bare W(110), MoOCl4 adsorbed on a full inhibitor layer of (dimethylamino)trimethylsilane (bound by SiMe3(NMe2) → SiC5H14N* + ½ H2; 2.0 per nm²), 1.48 nm² cell | optB88-vdW//r2SCAN+rVV10 (remark: not checked against measurements; the inhibitors move aside, over an unknown barrier) | energy change on adsorption of the intact molecule (negative if bound): -4.18 eV
InGaZnO4 (amorphous, 6.9 surface OH per nm²), Si atom (bonded to 4 F, and to O of the surface) of intact adsorbed SiF4, adsorbed at a surface density of 0.86 × 10¹⁴ per cm² | r2SCAN ΔSCF on r2SCAN+rVV10 geometries (remark: its lab check passed, but had no case like this; one small patch, and a learned potential made the glass; the surface is metastable, as it has a lower form; a bond of the surface opens) | Si 2p3/2 core-level binding energy (CLBE, from the surface's pre-adsorption vacuum level, aligned to one measured peak): 108.62 eV
H2O + GeHF2(SiH3) → H2 + GeF2(OH)(SiH3) (in water), in pure water, 1 M undissociated molecules, continuum solvation only | DLPNO-CCSD(T)/CBS//B3LYP-D4 plus ωB97M-V/SMD solvation (remark: checked against only a few measurements) | Gibbs free energy of reaction at 25 °C: -23.1 kJ/mol
bare Ru(0001), bis(ethylcyclopentadienyl)ruthenium adsorbed on a full inhibitor layer of (dimethylamino)trimethylsilane (bound by SiMe3(NMe2) → SiC5H14N* + ½ H2; 1.9 per nm²), less one molecule per cell,, 1.57 nm² cell, gas at 10 Pa | transition-state theory on rev-vdW-DF2//r2SCAN+rVV10 (remark: not checked against measurements; with estimated vibrations) | common logarithm of the fraction of sites occupied by the intact molecule at equilibrium at 250 °C, disregarding reactions: -5.9
monocation [Sr(C2H3O2)(H2O)8]⁺ in water solution, capped square antiprismatic, singlet, ligand bound by 1 carboxyl O; ligand, in any protonation state: acetate | ωB97M-V/SMD//B3LYP-D4 with 12 explicit outer waters | combined IAO charge of all outer-sphere H2O molecules: 0.35 e
tBuNHNH2 adsorbed on hydroxylated α-Al2O3(0001), with 15.3 bridging OH per nm², non-dissociative adsorption, θ = 0.73 nm⁻² | HSE06-D3//r2SCAN+rVV10 (remark: not checked against measurements) | E_slab+ads − E_slab − E_ads,free: -0.93 eV
hydrogenated amorphous silicon carbonitride (SiCN:H) with 39% H (modelled as Si36N22C28H54), one CO2 molecule, at one cell's bottleneck, centred 1.9 Å from the nearest atom of the undisturbed glass, closest contact C to H 2.02 Å | transition-state theory on r2SCAN+rVV10 (remark: not checked against measurements; the glass is a bond-switching model; may hold only below about 10^4 Pa; for the intact gas, which may also react with the glass; uncertain by an order of magnitude or more; a real film may be far more permeable) | log₁₀[P/(mol m⁻¹ s⁻¹ Pa⁻¹)] (that cell, dilute gas, 25 °C): -18.5
the reaction RuH2(PF3)4* → RuH2(PF3)3* + PF3* on Al-terminated RuAl(100) | harmonic transition-state theory on optB88-vdW//rev-vdW-DF2 (remark: the same calculation in rev-vdW-DF2 missed its lab check on barriers; an adsorbate has partly split; only an estimate, as no saddle converged) | base-10 logarithm of the per-site reverse rate constant in s⁻¹ at 300 °C and unit coverages: -9.6